At the RPBE level, Zn transport along the coincidence interface of Cu(111) with Ru(0001) (coincidence lattice with 13:12 surface cells, θ = 16.1°, ε(Ru) = -2.7%, -2.7%) (remark: the same calculation in r2SCAN missed its lab check; an idealized interface) shows a migration barrier of the pair of substitutional Zn and a vacancy on Cu sites (along [-101]) of 0.68 eV, a migration barrier of the pair of substitutional Zn and a vacancy on Cu sites (along [1-21]) of 0.68 eV, a migration barrier of the Zn interstitial or interstitialcy (along [-101]) of 0.37 eV and a migration barrier of the Zn interstitial or interstitialcy (along [1-21]) of 0.37 eV.